formula, symmetry, theory, phonon-limited resistivity at 300 K [μΩ cm]
AuY, "Cmcm, orthorhombic", r²SCAN, 29.7
N3YZr2, "I4/mmm, tetragonal", r²SCAN, 22.6